DFT results

| compound | symmetry | functional | computed minimum vertical gap between the valence and conduction bands [eV] | computed SOC-corrected band gap [eV] |
|---|---|---|---|---|
| monoclinic Ag2CdSnSe2S2 | Pc, #7 | HSE06 | 1.32 | 1.29 |